formula	space group	case	method	remark	result
Si	-	Au interstitial, net magnetization 1 μB (q = 0), 0 μB (q = -1), metastable geometry for q = -1	HISS	one charge is never the lowest (negative U); such barriers missed their lab check, and real ones can be far lower	height of the crossing point above the initial-state minimum in the configuration coordinate diagram, electron capture at q = 0 0.00 eV; non-radiative electron-capture barrier by Marcus theory, starting from charge state 0 0.00 eV
monoclinic HfO2	-	N-on-O substitution, O site, CN = 3 (Hf), d_avg = 2.08 Å, M = 1 μB (q = 0), 0 μB (q = -1), metastable at q = -1	HISS	one charge is never the lowest (negative U); the host also self-traps holes; such barriers missed their lab check, and real ones can be far lower	classical barrier for hole capture at charge state -1 (configuration-coordinate diagram) 0.52 eV; hole capture barrier from Marcus theory (initial charge state -1) 0.49 eV
beta-Si3N4	P63/m	Pd-on-Si substitution, spin magnetic moments of 1 and 2 μB in charge states +1 and 0, respectively	HISS	the spin is unsure; such barriers missed their lab check, and real ones can be far lower	classical barrier for hole capture at charge state 0 (configuration-coordinate diagram) 0.00 eV; hole capture barrier from Marcus theory (initial charge state 0) 0.00 eV
gallium nitride (GaN)	-	Li-on-Ga substitution, spin magnetic moments of 1 and 0 μB in charge states -1 and -2, respectively	HISS	such barriers missed their lab check, and real ones can be far lower	height of the crossing point above the initial-state minimum in the configuration coordinate diagram, electron capture at q = -1 0.69 eV; non-radiative electron-capture barrier by Marcus theory, starting from charge state -1 0.72 eV; hole capture barrier from Marcus theory (initial charge state -2) 0.15 eV